Within HSE06 ΔSCF on r²SCAN+rVV10 geometries, a C atom (in C7H17HfN2O2; bonded to 3 H and C; one of 2 alike) of the adsorbed product of the step O-Hf(NEtMe)3* + HCOOH → O-Hf(NEtMe)2(O2CH)* + HNEtMe (earlier: Hf(NEtMe)4 binds at O-H and loses NEtMe as HNEtMe) on (101) surface of α-cristobalite SiO₂ with a single-silanol density of 4.9 nm⁻² (coverage 0.61 × 10¹⁴ cm⁻²) (remark: not checked against measurements; the product may have lower forms) is found to have a BE(C 1s) − BE(C 1s of C bonded to 3 H and one C in Hf(NEtMe)4 gas) of -0.28 eV.

A C atom (in C2CoNO3; bonded to O and Co, and to Ir of the surface) of reacted Co(CO)3(NO) (split into C2CoNO3 (on Ir) and CO (on Ir)) on bare Ir(111) surface (coverage 0.98 × 10¹⁴ cm⁻²) was studied in PBEsol ΔSCF on r²SCAN+rVV10 geometries (remark: not checked against measurements; other products may be lower), where its C 1s CLS with the bare substrate's work function added, vs. gaseous Co(CO)₃(NO) (C site bonded to O and Co) equals -2.54 eV.

Within r²SCAN ΔSCF on r²SCAN+rVV10 geometries, a C atom (in C9H21O3Ti; bonded to H, O and 2 C; one of 3 alike) of the adsorbed product of the step O-H* + Ti(OiPr)4 → O-Ti(OiPr)3* + iPrOH on surface-hydroxylated m-HfO₂(1̄11) (2.3 OH_t and 2.3 OH_br per nm²) (coverage 0.76 × 10¹⁴ cm⁻²) (remark: not checked against measurements; the product may have lower forms) is found to have a core-level C 1s binding-energy shift (relative to C bonded to H, O and 2 C in gaseous Ti(OiPr)4) of -0.27 eV and an initial-state part of the C 1s shift (relative to C bonded to H, O and 2 C in gaseous Ti(OiPr)4) of 0.76 eV.

Within r²SCAN ΔSCF on r²SCAN+rVV10 geometries, a C atom (bonded to H and 2 C; C-C 1.38 to 1.42 Å) of intact adsorbed HfCp(NMe2)3 on clean (0001) surface of β-Si₃N₄ (coverage 0.67 × 10¹⁴ cm⁻²) (remark: not checked against measurements; the surface is metastable, as it has a lower form; partly dissociated, with a bond stretched by over 18%; at best metastable, as a reacted form is lower; less sure, as electrons probably drifted into a level that the hole pulls down) is found to have a C 1s CLS (zero at C attached to H, 2 C and Hf in gas-phase Hf(C5H5)(NMe2)3) of 0.47 eV and a screening (final-state) part of the C 1s binding-energy shift vs. C bonded to H, 2 C and Hf in gas-phase cyclopentadienyltris(dimethylamido)hafnium of -1.18 eV.

Within PBEsol ΔSCF on r²SCAN+rVV10 geometries, a C atom (bonded to 3 H and Si; C-Si 1.87 Å) of intact adsorbed SiMe3(NMe2) on bare Si(111), with adatoms and rest atoms (2×2) (coverage 0.65 per nm²) (remark: not checked against measurements; the real surface's full reconstruction is left out) is found to have a core-level C 1s binding-energy shift (relative to C bonded to 3 H and Si in gaseous SiMe3(NMe2), 1.88 Å from its heavy neighbour) of 0.87 eV.

Within PBEsol ΔSCF on r²SCAN+rVV10 geometries, a C atom (in C6H18N3Ti; bonded to 3 H and N; C-N 1.44 Å) of the adsorbed product of the step Ti(NMe2)4 → Ti(NMe2)3* + NMe2* on bare Mo(110) (coverage 0.89 per nm²) (remark: not checked against measurements; the product may have lower forms; the hole is probably overscreened in this small cell) is found to have a core-level C 1s binding-energy shift (relative to C bonded to 3 H and N in gaseous Ti(NMe2)4, a mean over 8 such atoms, after adding the adsorbate-free surface's work function) of -0.48 eV.

A C atom (bonded to N and 2 C; one of 2 alike) of intact adsorbed benzotriazole on a-Al₂O₃ (7.2 OH/nm²) (coverage 0.90 × 10¹⁴ cm⁻²) was studied in r²SCAN ΔSCF on r²SCAN+rVV10 geometries (remark: not checked against measurements; one small patch, and a learned potential made the glass; the surface is metastable, as it has a lower form), where its core-level C 1s binding-energy shift (relative to C bonded to N and 2 C in gaseous benzotriazole, a mean over 2 such atoms) equals -0.15 eV, its initial-state part of the C 1s shift (relative to C bonded to N and 2 C in gaseous benzotriazole, a mean over 2 such atoms) equals 0.76 eV and its final-state (screening) part of the C 1s shift (relative to C bonded to N and 2 C in gaseous benzotriazole, a mean over 2 such atoms) equals -0.91 eV.

Within HSE06 ΔSCF, a C atom (bonded to 4 Si at 1.79 to 1.86 Å; 2.5 Å from the defect's centre; 1.6 Å into the 4H-SiC from the interface at the Si face (0001) of 4H-SiC) at a C dangling bond (backed by three Si, a C adatom over a second-layer C) with N in place of the C (charge -1; spin moment 1 μB; 0.3 Å into the amorphous SiO2 from the interface at the Si face (0001) of 4H-SiC) in a stack of 4H-SiC slab with SiO₂-covered polar surfaces (remark: atoms' shifts narrowly missed their lab check; one small model of the interface; the mean of any spin-split line; its carriers may lie in a trap of the stack's own; atoms move off their sites) is found to have an E_B(C 1s) − ⟨E_B⟩(C 1s inside defect-free 4H-SiC) of -1.27 eV.

Within r²SCAN ΔSCF on r²SCAN+rVV10 geometries, a C atom (bonded to 3 H and N; one of 3 alike) of intact adsorbed NMe3 on bare Ge(100), with buckled dimers (p(2×2)) (coverage 0.78 per nm²) (remark: not checked against measurements) is found to have a core-level C 1s binding-energy shift (relative to C bonded to 3 H and N in gaseous NMe3) of -0.31 eV, an initial-state part of the C 1s shift (relative to C bonded to 3 H and N in gaseous NMe3) of 1.69 eV and a final-state (screening) part of the C 1s shift (relative to C bonded to 3 H and N in gaseous NMe3) of -2.00 eV.

Within RPBE ΔSCF on r²SCAN+rVV10 geometries, a C atom (in a molecule with no bond to the surface; bonded to H, O and C) of intact adsorbed benzaldehyde on ruthenium (0001) bearing a complete H adlayer in the fcc positions (coverage 0.99 × 10¹⁴ cm⁻²) (remark: not checked against measurements; a charge-transfer final state, so the main line may lie higher) is found to have a core-level C 1s binding-energy shift (relative to C bonded to H, O and C in gaseous benzaldehyde, after adding the adsorbate-free surface's work function) of -2.40 eV.

A C atom (bonded to 2 H, C and Ga; C-C 1.53 Å, C-Ga 1.99 Å) of intact adsorbed GaEt3 on bare (1̄11) surface of monoclinic ZrO₂ (coverage 0.75 × 10¹⁴ cm⁻²) was studied in PBEsol ΔSCF on r²SCAN+rVV10 geometries (remark: not checked against measurements), where its C 1s core-level shift vs. C bonded to 2 H, C and Ga in gas-phase GaEt3 equals -1.27 eV.

A C atom (in C5H7O2; bonded to 3 H and C; one of 2 alike) of reacted acetylacetone (enol) (split into C5H7O2 (on La) and H (on O)) on La₂O₃(0001) (hexagonal phase, clean surface) (coverage 0.83 × 10¹⁴ cm⁻²) was studied in PBEsol ΔSCF on r²SCAN+rVV10 geometries (remark: not checked against measurements; other products may be lower; a little less sure, as it converged slowly), where its core-level C 1s binding-energy shift relative to C bonded to 3 H and C in gaseous Hacac, a mean over 2 such atoms equals -1.17 eV.